| compound | system | functional | remark | log10 of the reaction probability per collision from the gas (300 °C, if the layer doesn't block it) |
|---|---|---|---|---|
| CO₂* → CO* + O* on Mo(110) precovered with 10.7 O/nm² | 1.12 nm² surface supercell | harmonic transition-state theory on RPBE//rev-vdW-DF2 | the layer has a lower arrangement that the search missed; any barrier to entering the layer is left out | -8.8 |
| reaction Rh(C2H4)2(Cp)* → Rh(cyclo[CCHCHCHCH])(C2H4)2* + H* on Rh(111) precovered with 10.2 O per nm² | 1.57 nm² surface supercell | harmonic transition-state theory on optB88-vdW//rev-vdW-DF2 | the same calculation in rev-vdW-DF2 missed its lab check on clean surfaces' barriers; any barrier to entering the layer is left out; may be too fast, as any rise to the separated fragments isn't counted | 0.0 |
| decomposition of surface-bound O₂ to 2 surface-bound oxygen atoms on Ru(0001) already carrying 11.8 O per nm² | 1.02 nm² surface supercell | harmonic transition-state theory on RPBE//rev-vdW-DF2 | any barrier to entering the layer is left out | -4.2 |
| Si₂H₆* → SiH₃SiH₂* + H* on acac-precovered Ir(111) (3.1 acac/nm²) | 1.61 nm² cell, acac: acetylacetonate | harmonic transition-state theory on r2SCAN+rVV10//rev-vdW-DF2 | the same calculation in rev-vdW-DF2 missed its lab check on clean surfaces' barriers; the layer has a lower arrangement that the search missed; the barrier may be too high, as the path starts above the reactants' lowest state; the layer rearranges into a higher form than its reference, and a lower one may exist; the search may have missed a lower arrangement of the layer; the saddle is mainly another motion than the bond's breaking | -4.6 |